monoclinic iron palladium platinum telluride (Fe₂PdPtTe₈) (C2/m, monoclinic) by optB86b-vdW -> calculated band gap Eg 0.0 eV
chalcopyrite AgInS2 (I-42d), +2.25% biaxial strain in the (001) plane, other dimensions held by PBE0-1/3 -> calculated band gap Eg 2.7 eV [observed: unstrained AgInS2 (chalcopyrite, I-42d): band gap 1.87 eV (direct)]